According to CCSD(T)//ωB97X-D3(BJ), the gas-phase ion-pair formation e⁻ + CHFClBr → CHFCl⁺ + Br⁻ + e⁻ (remark: not checked against measurements) has a thermochemical threshold energy at 0 K of 7.88 eV.
At the HSE06 (relaxed in HSE06) level, a single Cl-for-O substitution in a low-density model of amorphous InGaZnO4 at 5.24 g/cm³ (at an O position whose bonds measured 1.81 and 1.86 Å to Ga and 2.00 Å to Zn before the defect was introduced) (remark: a learned potential made the glass; not checked against measurements; one site in one model; the ion has left its site, so it's more like an interstitial near a neutral vacancy) shows a transition level below conduction band (+1/-1) of -0.49 eV.
According to PBE0-D3(BJ)//ωB97X-D3(BJ), the gas-phase dissociation ScCl3(NCMe) → ScCl3 + MeCN (NCMe: acetonitrile) (remark: not checked against measurements) has a bond dissociation energy at 0 K of 1.38 eV.
According to r²SCAN-D4//ωB97X-D3(BJ), the gas-phase silylation Si(CH3)4 + SiH4 → CH3Si(CH3)2SiH3 + CH4 (remark: not checked against measurements) has a reaction enthalpy at 298 K of 0.7 kJ/mol.
At the DFT-r2SCAN level, a periodically ordered alloy containing 1 Ga_Al per 6 Al lattice sites in aluminum nitride [#186] (wurtzite-type, uncharged Al5GaN6 cell in space group P31m, under pure shear stress along [-12-10] on (10-10), remaining stresses relaxed) shows a strain energy (at 21% shear strain) of 164.7 meV/atom, a strain energy (at 24.5% shear strain) of 211.9 meV/atom, a strain energy (at 26.2% shear strain) of 235.5 meV/atom and a strain energy (at 28% shear strain) of 258.4 meV/atom.
At the DFT-r2SCAN level, the F interstitial in diamond-cubic germanium [#227] (expt. lattice, Q = -1) shows a Bader charge of Ge (mean over 4 atoms 2.4 Å from the defect's centre) of 0.18 e, a Bader charge of Ge (mean over 3 atoms 2.8 Å from the defect's centre) of 0.05 e, a Bader charge of Ge (mean over 3 atoms 2.9 Å from the defect's centre) of 0.05 e, a Bader charge of Ge (mean over 5 atoms 4.7 Å from the defect's centre) of -0.01 e, a Bader charge of Ge (one atom 4.8 Å from the defect's centre) of -0.04 e and a Bader charge of Ge (mean over 3 atoms 4.9 Å from the defect's centre) of -0.04 e.
According to DFT-HSE06, a substitutional Ru impurity at the Mo site in molybdenite (molybdenum disulfide) [#194] has a zero phonon line (electron capture at charge +1) of 1.13 eV, a relaxation energy (electron capture at charge +1) of 0.21 eV, a mean phonon energy (electron capture at charge +1) of 23 meV, a lower bound on the Huang Rhys factor (electron capture at charge +1) of 8.9, a classical barrier to nonradiative capture (electron capture at charge +1) of 1.04 eV and an emission peak if radiative (electron capture at charge +1) of 0.92 eV.
According to DFT-r2SCAN, a single F-for-O substitution in an amorphous oxide with cation composition In:Ga:Zn = 2:1:3 (site-averaged, EF at the CBM, relative to ½F2 and ½O2) (remark: a learned potential made the glass; not checked against measurements; some of its traps are shallow in r2SCAN, and may ionise in a larger cell) has a formation energy (charge -1) of 0.87 eV.
According to ωB97M-V//ωB97X-D3(BJ), the gas-phase ion-pair formation e⁻ + ZnEt(NEtMe) → Zn(NEtMe)⁻ + C2H5⁺ + e⁻ (remark: not checked against measurements) has a thermochemical threshold energy at 0 K of 9.63 eV.
At the r²SCAN+rVV10 on rescaled PBEsol geometries level, the (112) facet of titanium nitride [#225] (unreconstructed vicinal with (111) terraces ending in N, minimum-energy edge termination in PBEsol with chemical potentials halfway between their limits, least coordinated site 3-coordinate N, 0.33 N missing per repeat compared with bulk and terraces) (remark: not checked against measurements) shows a work function of 5.3 eV. Experimentally, TiN (Fm-3m) has a work function of 3.74 eV.
At the PBE0-D3(BJ) level, gaseous In(OSiMe3)3 shows a In-O distance (centre to ligand) of 1.961 Å, an intrinsic atomic orbital charge on the central In of 1.37 e and a Bader charge on the central In of 1.89 e.
At the r²SCAN+rVV10 level, the reaction Si-N + H2S → Si-SH + H-N of one molecule with one Si-N bond in amorphous SiCN:H dielectric whose H atomic fraction is 39% (represented by Si36N22C28H54) (at one 1.77 Å bond picked for a low transition state, with the attacked Si bonded to 2 N and 2 C, and the leaving N to 1 H and 2 Si at angles of 116° and 118° to the bond, with the molecule beside it, before it reacts) (remark: the glass is a bond-switching model) shows a distance from the attacked Si to the leaving N of 1.78 Å, a distance from the attacked Si to the molecule's S of 4.55 Å, a distance from the molecule's S to the transferred H of 1.35 Å and a distance from the leaving N to the transferred H of 2.30 Å.
At the rev-vdW-DF2 level, cleavage of hydrogen from surface-bound CH3C(CH)N, with CH3C(C)N and H both staying adsorbed, on Al3Ta(110) terminated by aluminum (remark: this method missed its lab check; no saddle, as the path falls straight to the products) shows an energy of the proposed path's top above the adsorbed reactant of 1.41 eV.
At the harmonic transition-state theory on RPBE//rev-vdW-DF2 level, the reaction Rh(EtCp)(cod)* → Rh(cod)* + (EtCp)* on Rh(111) (cod: 1,5-cyclooctadiene) (remark: the path may rise further; only an estimate, as no saddle converged; the reactant is unbound in this method, so this means little) shows a log10 of the forward rate constant in s⁻¹ (200 °C) of 4.7, a log10 of the forward rate constant in s⁻¹ (300 °C) of 6.0 and a log10 of the forward rate constant in s⁻¹ (400 °C) of 7.0.
According to DFT-r2SCAN, an atom of manganese in place of titanium at the coherent boundary between the (001) face of C54 TiSi2 and the O-terminated (0001) face of α-quartz SiO2 (substituting on the most open Ti site, one solute atom per 0.59 nm², matched at 1:1 surface cells, rotated by 0.1°, SiO2 strained by -2.9% and -3.4%, with a the shortest axis and c the longest) (remark: not checked against measurements; an idealized interface, with no sites tried inside the SiO2) has a segregation energy from a substitutional site in bulk TiSi2 (negative if bound) of -0.40 eV.
At the optB88-vdW//rev-vdW-DF2 level, formation of cyclo[C(CHCH)CHCHCHCH]* and H* from cyclo[C(CHCH2)CHCHCHCH]* on the Co(0001) facet (remark: not checked against measurements) shows a reaction energy (each species adsorbed separately) of 0.04 eV.